compound; system; method; remark; isotropic part of the ²⁹Si hyperfine tensor [MHz]; anisotropic part b of the silicon-29 hyperfine interaction (where A∥ = a + 2b) [MHz]
c-Si; substitutional Mg, charge 0, spin 1, about C3v symmetry, nucleus: Si with 4 Si at 2.35 to 2.36 Å, 5.81 Å from the atom with the most spin, mean of 6 alike; r²SCAN on HSE06 geometries; the isotropic part lacks core polarization; -3.66; -1.18